Simulation summary

orthorhombic Ba<sub>2</sub>F<sub>6</sub>Pd [Cmce, #64] by r2SCAN -> rms displacement at 298 K (F, a) 0.162 Å, rms displacement at 298 K (F, b) 0.153 Å, rms displacement at 298 K (F, c) 0.154 Å
monoclinic Ca<sub>2</sub>InO<sub>6</sub>Rh [P2<sub>1</sub>/c, #14] by r2SCAN -> rms displacement at 298 K (Rh, a) 0.055 Å, rms displacement at 298 K (Rh, b) 0.054 Å, rms displacement at 298 K (Rh, c) 0.055 Å, rms displacement at 298 K (O, a) 0.084 Å, rms displacement at 298 K (O, b) 0.084 Å, rms displacement at 298 K (O, c) 0.087 Å
LiGaGe-type lithium zinc antimonide by r2SCAN -> rms displacement at 298 K (Li, c) 0.222 Å, rms displacement at 298 K (Li, perpendicular to c) 0.178 Å, rms displacement at 298 K (Zn, c) 0.117 Å, rms displacement at 298 K (Zn, perpendicular to c) 0.114 Å, rms displacement at 298 K (Sb, c) 0.094 Å, rms displacement at 298 K (Sb, perpendicular to c) 0.097 Å
NiP2O6 [C2/c] by r2SCAN+U -> rms displacement at 298 K (O, a) 0.082 Å, rms displacement at 298 K (O, b) 0.096 Å, rms displacement at 298 K (O, c) 0.085 Å
monoclinic CaCoO<sub>6</sub>Si<sub>2</sub> [C2/c, #15] by r2SCAN+U -> rms displacement at 298 K (Ca, a) 0.102 Å, rms displacement at 298 K (Ca, b) 0.077 Å, rms displacement at 298 K (Ca, c) 0.085 Å, rms displacement at 298 K (Co, a) 0.074 Å, rms displacement at 298 K (Co, b) 0.070 Å, rms displacement at 298 K (Co, c) 0.066 Å
rhombohedral CdGa<sub>4</sub>P<sub>4</sub>S [R3m, #160] by r2SCAN -> rms displacement at 298 K (S, c) 0.085 Å, rms displacement at 298 K (S, perpendicular to c) 0.108 Å
Ba5PN5 [C2/m] by r2SCAN -> rms displacement at 298 K (Ba, a) 0.098 Å, rms displacement at 298 K (Ba, b) 0.107 Å, rms displacement at 298 K (Ba, c) 0.107 Å, rms displacement at 298 K (P, a) 0.078 Å, rms displacement at 298 K (P, b) 0.083 Å, rms displacement at 298 K (P, c) 0.102 Å
Ag2CdGeS4 [Pna21] by r2SCAN -> rms displacement at 298 K (Ag, a) 0.195 Å, rms displacement at 298 K (Ag, b) 0.192 Å, rms displacement at 298 K (Ag, c) 0.175 Å, rms displacement at 298 K (Cd, a) 0.140 Å, rms displacement at 298 K (Cd, b) 0.145 Å, rms displacement at 298 K (Cd, c) 0.143 Å
hexagonal Co<sub>13</sub>Pt<sub>3</sub> [P-6m2, #187] by r2SCAN -> rms displacement at 298 K (Co, c) 0.074 Å, rms displacement at 298 K (Co, perpendicular to c) 0.078 Å, rms displacement at 298 K (Pt, c) 0.070 Å, rms displacement at 298 K (Pt, perpendicular to c) 0.063 Å
monoclinic F<sub>5</sub>FeLi<sub>2</sub> [C2/c, #15] by r2SCAN+U -> rms displacement at 298 K (F, a) 0.118 Å, rms displacement at 298 K (F, b) 0.106 Å, rms displacement at 298 K (F, c) 0.114 Å
trigonal F<sub>6</sub>InMnMo [P-31c, #163] by r2SCAN+U -> rms displacement at 298 K (F, c) 0.208 Å, rms displacement at 298 K (F, perpendicular to c) 0.168 Å
AgAuIn2O4 [P-6m2] by r2SCAN -> rms displacement at 298 K (Ag, c) 0.078 Å, rms displacement at 298 K (Ag, perpendicular to c) 0.140 Å, rms displacement at 298 K (Au, c) 0.077 Å, rms displacement at 298 K (Au, perpendicular to c) 0.103 Å, rms displacement at 298 K (In, c) 0.097 Å, rms displacement at 298 K (In, perpendicular to c) 0.068 Å
orthorhombic CaCuMg<sub>14</sub>O<sub>16</sub> [Pmmm, #47] by r2SCAN -> rms displacement at 298 K (Mg, a) 0.068 Å, rms displacement at 298 K (Mg, b) 0.064 Å, rms displacement at 298 K (Mg, c) 0.067 Å, rms displacement at 298 K (O, a) 0.069 Å, rms displacement at 298 K (O, b) 0.064 Å, rms displacement at 298 K (O, c) 0.069 Å
monoclinic europium aluminum borate [C2, #5] by r2SCAN -> rms displacement at 298 K (B, a) 0.065 Å, rms displacement at 298 K (B, b) 0.061 Å, rms displacement at 298 K (B, c) 0.063 Å, rms displacement at 298 K (O, a) 0.073 Å, rms displacement at 298 K (O, b) 0.070 Å, rms displacement at 298 K (O, c) 0.072 Å
orthorhombic calcium magnesium oxide [Pmmn, #59] by r2SCAN -> rms displacement at 298 K (Ca, a) 0.066 Å, rms displacement at 298 K (Ca, b) 0.064 Å, rms displacement at 298 K (Ca, c) 0.068 Å, rms displacement at 298 K (Mg, a) 0.071 Å, rms displacement at 298 K (Mg, b) 0.097 Å, rms displacement at 298 K (Mg, c) 0.068 Å
tetragonal CaClCuO<sub>3</sub>Sm [P4/nmm, #129] by r2SCAN -> rms displacement at 298 K (Ca, c) 0.102 Å, rms displacement at 298 K (Ca, perpendicular to c) 0.088 Å, rms displacement at 298 K (Sm, c) 0.090 Å, rms displacement at 298 K (Sm, perpendicular to c) 0.071 Å, rms displacement at 298 K (Cu, c) 0.093 Å, rms displacement at 298 K (Cu, perpendicular to c) 0.060 Å
Zn3ScGaO6 [R3m] by r2SCAN -> rms displacement at 298 K (Zn, c) 0.081 Å, rms displacement at 298 K (Zn, perpendicular to c) 0.082 Å, rms displacement at 298 K (Sc, c) 0.082 Å, rms displacement at 298 K (Sc, perpendicular to c) 0.062 Å, rms displacement at 298 K (Ga, c) 0.077 Å, rms displacement at 298 K (Ga, perpendicular to c) 0.064 Å
HfTiS6 [Pm] by r2SCAN+rVV10 -> rms displacement at 298 K (Hf, a) 0.085 Å, rms displacement at 298 K (Hf, b) 0.063 Å, rms displacement at 298 K (Hf, c) 0.083 Å, rms displacement at 298 K (Ti, a) 0.092 Å, rms displacement at 298 K (Ti, b) 0.069 Å, rms displacement at 298 K (Ti, c) 0.085 Å
orthorhombic Mn<sub>2</sub>O<sub>8</sub>PbSn [Cmmm, #65] by r2SCAN+U -> rms displacement at 298 K (Sn, a) 0.062 Å, rms displacement at 298 K (Sn, b) 0.061 Å, rms displacement at 298 K (Sn, c) 0.047 Å, rms displacement at 298 K (O, a) 0.080 Å, rms displacement at 298 K (O, b) 0.089 Å, rms displacement at 298 K (O, c) 0.065 Å
rhombohedral I<sub>12</sub>MnTb<sub>7</sub> [R-3, #148] by r2SCAN+rVV10 -> rms displacement at 298 K (Tb, c) 0.112 Å, rms displacement at 298 K (Tb, perpendicular to c) 0.109 Å, rms displacement at 298 K (Mn, c) 0.105 Å, rms displacement at 298 K (Mn, perpendicular to c) 0.098 Å, rms displacement at 298 K (I, c) 0.138 Å, rms displacement at 298 K (I, perpendicular to c) 0.135 Å
rhombohedral AsHgP [R3m, #160] by r2SCAN+rVV10 -> rms displacement at 298 K (Hg, c) 0.217 Å, rms displacement at 298 K (Hg, perpendicular to c) 0.280 Å, rms displacement at 298 K (As, c) 0.178 Å, rms displacement at 298 K (As, perpendicular to c) 0.101 Å, rms displacement at 298 K (P, c) 0.179 Å, rms displacement at 298 K (P, perpendicular to c) 0.102 Å
M′-type samarium tantalate by r2SCAN -> rms displacement at 298 K (Sm, a) 0.061 Å, rms displacement at 298 K (Sm, b) 0.062 Å, rms displacement at 298 K (Sm, c) 0.061 Å, rms displacement at 298 K (Ta, a) 0.057 Å, rms displacement at 298 K (Ta, b) 0.059 Å, rms displacement at 298 K (Ta, c) 0.052 Å
Cs2Se3 [Cmc21] by r2SCAN+rVV10 -> rms displacement at 298 K (Cs, a) 0.186 Å, rms displacement at 298 K (Cs, b) 0.156 Å, rms displacement at 298 K (Cs, c) 0.174 Å, rms displacement at 298 K (Se, a) 0.164 Å, rms displacement at 298 K (Se, b) 0.165 Å, rms displacement at 298 K (Se, c) 0.173 Å
LiSr2NH2 [Pnma] by r2SCAN -> rms displacement at 298 K (N, a) 0.105 Å, rms displacement at 298 K (N, b) 0.092 Å, rms displacement at 298 K (N, c) 0.114 Å, rms displacement at 298 K (H, a) 0.204 Å, rms displacement at 298 K (H, b) 0.172 Å, rms displacement at 298 K (H, c) 0.186 Å